Computed values

r2SCAN+rVV10 run on amorphous Al2SiO5, reaction Al-O + NH3 → Al-NH2 + H-O of one molecule with one Al-O bond, at one 1.72 Å bond picked for a low transition state and for a low product, with the attacked Al bonded to 4 O, and the leaving O to 2 Al at an angle of 169° to the bond, with the molecule beside it, before it reacts (remark: a learned potential made the glass; other bonds change too) finished: QTAIM charge of the attacked Al center = 2.50 e, Bader charge on the leaving O atom = -1.63 e, net Bader charge on the reacting molecule's N = -1.39 e, Bader effective charge of the H atom that undergoes transfer = 0.44 e